DFT results

Q: What does r2SCAN+rVV10 give for the (101) surface of Zn2GeSe4 [I-42m]?
A: The specific surface energy is 0.46 J/m2.

Task: estimate the r2SCAN result for wurtz-kesterite Li2ZnSnSe4.
Answer: ΔEf -0.95 eV atom⁻¹